DFT results

K3LaSb2 [P21/m] by r²SCAN -> net magnetization 0.0 μB per atom
Ge1 Pt1 Te3 [R3m, #160] by r²SCAN+rVV10 -> net magnetization 0.0 μB per atom
Ge1 Pd1 Sr1 [P2_13, #198] by r²SCAN -> net magnetization 0.0 μB per atom
Se11 Y6 [Pm, #6] by r²SCAN -> net magnetization 0.0 μB per atom
Sr2Ta2O7 [Cmc21] by r²SCAN -> net magnetization 0.0 μB per atom
Ag1 S3 Ta1 [Cmcm, #63] by HSE -> net magnetization 0.0 μB per atom
CoF3 [P21/c] by r²SCAN+U -> net magnetization 0.0 μB per atom
O11 Ta6 Ti2 [P-3m1, #164] by GGA-PBE -> net magnetization 0.0 μB per atom
Ga1 Li1 Sc2 [Fm-3m, #225] by r²SCAN -> net magnetization 0.1 μB per atom
Mn1 Ni3 Si4 Tb4 [Pm, #6] by r²SCAN (remark: 4f moments left out) -> net magnetization 0.0 μB per atom
F7 O1 P1 S1 [P1, #1] by r²SCAN -> net magnetization 0.0 μB per atom
Be1 Br4 Pt1 [C2/c, #15] by HSE06+D3 -> net magnetization 0.0 μB per atom
BaBeSi2O6 [P21] by r²SCAN -> net magnetization 0.0 μB per atom
LuHfNbO6 [P-1] by r²SCAN -> net magnetization 0.0 μB per atom
Ag2MnTeO6 [P21/c] by GGA-PBE -> net magnetization 0.0 μB per atom
As1 Na2 Tl1 [Fm-3m, #225] by r²SCAN -> net magnetization 0.0 μB per atom
W3Ni2N [P4132] by r²SCAN -> net magnetization 0.0 μB per atom
SrMn2O4 [Cmmm] by r²SCAN -> net magnetization 0.0 μB per atom
La1 Zn3 [Cmcm, #63] by GGA-PBE -> net magnetization 0.0 μB per atom
Cs4 Mn1 Pb1 S4 [I-4, #82] by GGA-PBE -> net magnetization 0.0 μB per atom
Ca1 O8 V2 Y2 [P-42_1m, #113] by r²SCAN+U -> net magnetization 0.0 μB per atom
B2 Fe2 Mn3 [C2/c, #15] by r²SCAN (remark: the magnetic order is undecided) -> net magnetization 1.9 μB per atom
Cl2 Cu1 O2 Sr2 [I4/mmm, #139] by r²SCAN+rVV10 -> net magnetization 0.0 μB per atom
Co5 Mg4 Si3 [Amm2, #38] by r²SCAN -> net magnetization 0.2 μB per atom
Lu5 Ni2 Sb1 [I4/mcm, #140] by r²SCAN -> net magnetization 0.0 μB per atom
Cd1 Na2 O2 [C2, #5] by HSE -> net magnetization 0.0 μB per atom
Co3 S1 Se2 [Cmme, #67] by r²SCAN (remark: the magnetic order is undecided) -> net magnetization 0.0 μB per atom
Cd1 F3 Tl1 [Pm-3m, #221] by r²SCAN+rVV10 -> net magnetization 0.0 μB per atom
Co1 K1 O4 V1 [R-3, #148] by r²SCAN+U+rVV10 -> net magnetization 0.0 μB per atom
Ac4 Bi1 Br1 O4 [C2/m, #12] by r²SCANh -> net magnetization 0.0 μB per atom
Cs2 Nb1 Sn5 [Cmcm, #63] by r²SCAN -> net magnetization 0.0 μB per atom
Au2 Be2 Ca1 [I4/mmm, #139] by r²SCAN -> net magnetization 0.0 μB per atom